Calculated properties

In2PSb (R-3m)
functional: DFT (PBEsol)
elastic Debye temperature: 212.5 K

TaWNb2 (F-43m)
functional: DFT (r2SCAN)
resistivity at 300 K: 11 μΩ cm

cubic Mg2Ge
functional: PET-OMAD-S (machine-learned potential)
volume: 21 Å³/atom

NbRuRhCu (P4mm)
functional: DFT (PBEsol)
lowest optical phonon at the zone centre (negative if imaginary): 127.3 cm⁻¹

TiNbC2 (P4/mmm)
functional: DFT (r2SCAN)
resistivity from phonons at 300 K (in the basal plane): 19.20 μΩ cm
resistivity from phonons at 300 K (along c): 17.16 μΩ cm
electron-phonon coupling constant λ: 0.584
electrons' mean free path at 300 K: 5.570 nm

ZrTiN2 (R-3m)
functional: DFT (r2SCAN)
density of states within about 0.2 eV of the Fermi level: 0.393 states/eV per atom
mean Fermi velocity: 6.804 10⁵ m/s

Mo2GeSi3 (P4mm)
functional: PET-MAD-S 1.6 (machine-learned potential)
elastic constant C44: 184.4 GPa
Poisson's ratio (Hill average): 0.142
longitudinal speed of sound in a polycrystal: 7.628 km/s
transverse speed of sound in a polycrystal: 4.926 km/s
elastic Debye temperature: 672.5 K

NbTiN2 (P4/nmm)
functional: DFT (LDA)
theoretical band gap: 0.0 eV